DFT-PBEsol predicts that Ta₃VC₄ [Cmmm, orthorhombic] has a volume of 10.5 Å³/atom.
DFT-r2SCAN gives 3C-SiC [F4̄3m, cubic] (+4.5% strain along [111], no Poisson relaxation) a calculated smallest direct gap of 4.731 eV. Experiment gives unstrained SiC (3C, F-43m) a smallest direct gap of 6.0 eV (298 K).
DFT-PBE predicts that rock-salt NaF (-3% strain along [110], no Poisson relaxation) has a calculated band gap of 6.20 eV. In the lab, unstrained NaF (NaCl structure, Fm-3m) shows a band gap of 11.6 eV.
DFT-PBEsol gives ZnO (-2% axial strain in the [0001] direction) an average transverse strain of 0.679 %.